Calculated properties

S3 Se1 Sn1 Ti1 (No. 156), neutral Sn self-interstitial, 24-atom cell, from the pure elements / DFT (LDA) (remark: doubtful: it includes the strain energy of another functional's geometry) / defect formation energy: 0.28 eV